(100) orthorhombic Ni<sub>2</sub>Si surface, terminated by Ni over Ni and Si by r2SCAN → mean in-plane tensile surface stress 2.4 N/m
(100) tetragonal Zr<sub>3</sub>Se surface (space group P4<sub>2</sub>/n), terminated by Zr over Se by r2SCAN → mean in-plane tensile surface stress 2.2 N/m
(010) Magnéli phase Ti<sub>6</sub>O<sub>11</sub> surface, terminated by O over TiO by r2SCAN+U → mean in-plane tensile surface stress -0.2 N/m
(110) CuAl2-type Zr<sub>2</sub>Rh surface, terminated by half a plane of Zr over Zr by r2SCAN → mean in-plane tensile surface stress 1.1 N/m